First-principles data

| Formula | Symmetry | Case | Method | Remark | Result |
|---|---|---|---|---|---|
| CaLaAgSe3 | Cmcm | neutral Se-on-Ag antisite, 36-atom cell | HSE06 hybrid DFT | doubtful: the cell's symmetry or starting geometry may have kept it from a lower structure | computed largest spacing between adjacent energy levels near the Fermi level 1.457 eV; computed ε(lowest unoccupied) − ε(highest occupied) 0.574 eV |
| monoclinic calcium manganese chloride CaMnCl6 | C2, monoclinic | atomically thin sheet, 1 layer | HISS | - | directionally averaged hole effective mass (harmonic mean) 1.047 m0; largest atomic spin magnetic moment 3.369 μ_B |
| Pt6PdAl | P4/mmm | Ni substituting for Pd, 1 in 4 | HSE06 hybrid DFT | - | DOS near EF (about ±0.4 eV) 0.679 states/eV per atom |
| Rb2TeO2F4 | - | (110)-oriented slab, about 10 Å thick ({10-10} on the underlying hexagonal axes), with Tl for the outermost Rb | TASK | - | EA 2.5 eV |